DFT results

Compound	Symmetry	Method	Result
monoclinic Ba6HgTe3I2	C2/m, No. 12	r²SCAN+rVV10	N(E_F) including spin-orbit coupling 0.40 per eV per atom
orthorhombic BaSrAuGe3	Fmmm, No. 69	r2SCAN meta-GGA	N(E_F) including spin-orbit coupling 0.15 per eV per atom
tetragonal Tl2Ni2O5	P4/mmm, No. 123	r²SCAN+U	N(E_F) including spin-orbit coupling 0.28 per eV per atom
monoclinic PtAu2Sn8	C2/m, No. 12	r2SCAN meta-GGA	N(E_F) including spin-orbit coupling 0.39 per eV per atom
cubic Ac4Cu3GaO12	Im-3m, No. 229	r2SCAN meta-GGA	N(E_F) including spin-orbit coupling 0.09 per eV per atom
Ti3Al2Sn	Cmmm	r2SCAN meta-GGA	N(E_F) including spin-orbit coupling 0.54 per eV per atom
tetragonal Fe2RhPt4Cu	P4mm, No. 99	r2SCAN meta-GGA	N(E_F) including spin-orbit coupling 0.62 per eV per atom; spin-orbit-corrected cohesive energy E_coh 5.09 eV per atom
SrAg2Au	Cmcm	r2SCAN meta-GGA	N(E_F) including spin-orbit coupling 0.31 per eV per atom
LaNi5Sn	P63/mmc	r2SCAN meta-GGA	N(E_F) including spin-orbit coupling 0.70 per eV per atom
Heusler TmAu2In	-	r2SCAN meta-GGA	N(E_F) including spin-orbit coupling 0.37 per eV per atom
tetragonal Pd3Pt2Ag	P4/mmm, No. 123	r2SCAN meta-GGA	N(E_F) including spin-orbit coupling 1.32 per eV per atom
Sr2Ir2In	Immm	r2SCAN meta-GGA	N(E_F) including spin-orbit coupling 0.49 per eV per atom
TiFe2Pt8	C2/m	r2SCAN meta-GGA	N(E_F) including spin-orbit coupling 0.73 per eV per atom; spin-orbit-corrected cohesive energy E_coh 5.46 eV per atom
monoclinic BiSc6Te5	C2/m, No. 12	r²SCAN+rVV10	N(E_F) including spin-orbit coupling 0.67 per eV per atom
orthorhombic ordered Ag7Sn0.5Ge0.5	Amm2, No. 38	r2SCAN meta-GGA	N(E_F) including spin-orbit coupling 0.26 per eV per atom
tetragonal La2Pd4AuP3	P-4m2, No. 115	r2SCAN meta-GGA	N(E_F) including spin-orbit coupling 0.48 per eV per atom
YPtSb	Pnma	r2SCAN meta-GGA	N(E_F) including spin-orbit coupling 0.22 per eV per atom
U2W3Si4	P21/c	r2SCAN meta-GGA	N(E_F) including spin-orbit coupling 0.63 per eV per atom
rhombohedral La2Pt6ZnB	R-3m, No. 166	r2SCAN meta-GGA	N(E_F) including spin-orbit coupling 0.30 per eV per atom; spin-orbit-corrected cohesive energy E_coh 5.55 eV per atom
Sr3Ir2Sb3	Cmcm	r²SCAN+rVV10	N(E_F) including spin-orbit coupling 0.55 per eV per atom
cubic Pr3PtI3	I4_132, No. 214	r²SCAN+rVV10	N(E_F) including spin-orbit coupling 0.58 per eV per atom
tetragonal Ti5Pt4Au	P4/mmm, No. 123	r2SCAN meta-GGA	N(E_F) including spin-orbit coupling 0.64 per eV per atom
Pt2SnGe2	C2/m	r2SCAN meta-GGA	N(E_F) including spin-orbit coupling 0.37 per eV per atom
PdAu8Zn2	C2/m	r2SCAN meta-GGA	N(E_F) including spin-orbit coupling 0.31 per eV per atom